Computed values

r²SCAN predicts that Li2Rh3As (space group P4/nmm) has a resistivity at 300 K of 8 μΩ cm.
r²SCAN gives ZnAl6Si2 (space group C2/m) a resistivity at 300 K of 7 μΩ cm.